## monoclinic Ge1 Ru1 Sc2 Si1 [C2/m], (0 1 0) face, d_slab = 6.1 Å
GGA-PBEsol results
electronic density of states near the Fermi level (within about 0.2 eV): 0.759 states/eV per atom

## tetragonal Ba8 Mg1 [I4/mmm], (1 0 1) face, d_slab = 9.0 Å
BEEF-vdW results
electronic density of states near the Fermi level (within about 0.2 eV): 1.823 states/eV per atom

## tetragonal Rh1 V7 [I4/mmm], (1 0 0) face, d_slab = 4.2 Å
GGA-PBEsol results
electronic density of states near the Fermi level (within about 0.2 eV): 1.641 states/eV per atom

## tetragonal Au5 Cu3 [P4/mmm], (1 1 0) face, d_slab = 6.0 Å
AM05 results
remark: doubtful
electronic density of states near the Fermi level (within about 0.2 eV): 0.310 states/eV per atom

## CoPt2Ni3 [Cm]
HISS results
electronic density of states near the Fermi level (within about 0.2 eV): 0.198 states/eV per atom
degree of spin polarisation around E_F: 4.73 %
largest atomic spin magnetic moment: 2.260 μB

## cubic Co1 Ni1 Zn2 [Fm-3m]
BEEF-vdW results
electronic density of states near the Fermi level (within about 0.2 eV): 0.552 states/eV per atom
mean Fermi speed: 3.579 10⁵ m/s

## rhombohedral Ag2 Br6 Tc1 [R-3], 2D slab, 1 monolayer
rVV10 results
electronic density of states near the Fermi level (within about 0.2 eV): 1.297 states/eV per atom

## hexagonal Ba1 Rh2 Sn1 [P63/mmc], (10-10) face, d_slab = 11.8 Å
HISS results
electronic density of states near the Fermi level (within about 0.2 eV): 0.432 states/eV per atom